DFT results

| formula | case | theory | mass-weighted atomic displacement between the relaxed +1 and 0 charge states [amu^½ Å] | max. atomic displacement, +1/0 [Å] |
|---|---|---|---|---|
| 4H-SiC | carbon vacancy neighboring a sulfur atom occupying a carbon lattice site, on the hexagonal site of C and the hexagonal site of C, net spin 1 μB at charge +1 and 0 μB at charge 0 | HISS | 1.68 | 0.27 |